We ran rev-vdW-DF2 on solid Cr(C6H5Cl)(CO)3 (C6H5Cl has SMILES Clc1ccccc1) (molecular crystal, space group P212121, 4 formula units per primitive cell) (remark: this method missed its lab check on differences between like compounds) and found that its change in zero-point energy on sublimation is -3.8 kJ/mol. We ran rev-vdW-DF2 on the sublimation 2 Pr(C2H12B2N)3(s) → Pr2B12C12H72N6(g) (C2H12B2N has SMILES [BH3-][N+]([BH3-])(C)C) (chain structure, space group P21/c, 4 formula units per primitive cell) (remark: this method missed its lab check on differences between like compounds) and found that its change in zero-point energy on sublimation is -2.1 kJ/mol. We ran rev-vdW-DF2 on the sublimation Al2(C8H15N2)2(Et)4(s) → Al2(C8H15N2)2(Et)4(g) (C8H15N2 has SMILES CCC(C)N=C1CCC[N-]1) (molecular crystal, space group P21/c, 2 formula units per primitive cell) (remark: this method missed its lab check on differences between like compounds) and found that its change in zero-point energy on sublimation is -2.6 kJ/mol. We ran rev-vdW-DF2 on solid Fe(C5H4Br)2 (C5H4Br has SMILES Brc1ccc[cH-]1) (molecular crystal, space group P21, 2 formula units per primitive cell) (remark: this method missed its lab check on differences between like compounds) and found that its change in zero-point energy on sublimation is -1.6 kJ/mol. When solid Bi(iPr)3 (molecular crystal, space group Pc, 2 formula units per primitive cell) is calculated with rev-vdW-DF2 (remark: this method missed its lab check on differences between like compounds), the change in zero-point energy on sublimation is -1.6 kJ/mol. When the sublimation 1/2 Au2(C10H17N2)2(s) → AuC10H17N2(g) (C10H17N2 has SMILES CC1(C)CC2CC(C)(C)[N-]C2=N1) (molecular crystal, space group Pbca, 4 formula units per primitive cell) is calculated with rev-vdW-DF2 (remark: this method missed its lab check on differences between like compounds), the change in zero-point energy on sublimation is -6.1 kJ/mol.